Calculated properties

According to r2SCAN+D4, SiTeS (P2₁/c, monoclinic) has a net magnetic moment of 0.0 μB/atom.
At the r2SCAN level, Sn₈Ti₁₃N₇ (R3m, rhombohedral) (remark: the magnetic order is undecided) shows a net magnetic moment of 0.0 μB/atom.